With TASK, we obtain for a Si vacancy with added 2 H near the interface of SiO2 on the polar faces of 4H-SiC (0.7 Å into the 4H-SiC from interface 1, the Si face, (0001), of 4H-SiC against SiO2) (remark: one site in one model; a broken-symmetry spin state; the same calculation in HSE06 missed its lab check) a defect level (0/-1) above EV of 4H-SiC of 1.07 eV. Calculations on Pmc21 MgZnO₂ doped with 2.6×10^21 cm^-3 Si on Zn sites (12.5% substitution) (ordered alloy, periodic array of neutral dopants, at the undoped r2SCAN lattice, site symmetry m, no spin-orbit coupling) with LAK on r²SCAN geometries (remark: not checked against measurements; the host is distorted throughout the cell; the valence band edge is ill-defined) yield a change in energy with doping of the lowest level arising from valence band edge splitting of -0.503 eV, a spectral weight w of the lowest-lying state split from the VB edge of 10 %, an energy shift upon doping of the second-lowest component of the split valence band maximum of -0.442 eV, a Bloch spectral weight of the second level of the split VBM in order of increasing energy of 11 %, a third-lowest valence band edge sublevel shift on doping of -0.027 eV and a spectral weight of the third-lowest VBM-derived level of 44 %.